{"formula": "GeMg₂PtSr", "sg": "I4mm", "case": "point defect Ag_{Mg}, 1 in 10", "xc": "HSE06 hybrid DFT", "ΔE_sub [eV]": 0.79}
{"formula": "cubic perovskite cesium strontium trifluoride", "case": "point defect K_{Sr}, 1 in 8", "xc": "PET-OMat-S+D3(BJ) (machine-learned potential)", "ΔE_sub [eV]": 5.34}
{"formula": "In2BAs3", "sg": "P3m1", "case": "Fe substituting for In (site 4 of 4), 1 in 16", "xc": "r2SCAN meta-GGA", "ΔE_sub [eV]": 0.99}
{"formula": "trilithium niobate", "sg": "I4̄3m", "case": "point defect Mn_{Li}, 1 in 12", "xc": "r2SCAN meta-GGA", "ΔE_sub [eV]": 2.61}
{"formula": "ScTaRuIr", "sg": "F-43m", "case": "Zr substituting for Ta, 1 in 8", "xc": "PET-OMAD-S (machine-learned potential)", "ΔE_sub [eV]": -0.97}
{"formula": "Al₃Hf₂Ir", "sg": "P6₃/mmc", "case": "point defect Pd_{Ir}, 1 in 6", "xc": "PET-OMAD-S (machine-learned potential)", "ΔE_sub [eV]": 0.35}
{"formula": "Ta3Ni", "sg": "Pm-3n", "case": "Fe substituting for Ni, 1 in 8", "xc": "GGA-PBEsol", "ΔE_sub [eV]": -0.11}
{"formula": "A15 AuTa₃", "case": "point defect Re_{Ta}, 1 in 24", "xc": "HSE06 hybrid DFT", "ΔE_sub [eV]": -0.02}
{"formula": "Co₃Ge₄RuSr₂", "sg": "C222", "case": "point defect Al_{Ge} (next to 4 Co), 1 in 12", "xc": "r2SCAN meta-GGA", "ΔE_sub [eV]": 0.60}
{"formula": "CsCl-type RhIn", "sg": "Pm-3m", "case": "Bi substituting for In, 1 in 16", "xc": "SCAN+rVV10", "remark": "doubtful: it includes the strain energy of another functional's geometry", "ΔE_sub [eV]": 2.21}
{"formula": "Al₂CaMgPt₂", "sg": "P3̄m1", "case": "point defect Zn_{Al}, 1 in 12", "xc": "WC", "remark": "doubtful: it includes the strain energy of another functional's geometry", "ΔE_sub [eV]": 0.60}
{"formula": "CuLaS₂", "sg": "P2₁/c", "case": "point defect Te_{S} (3-fold site), 1 in 16", "xc": "GGA-PBEsol", "ΔE_sub [eV]": 1.12}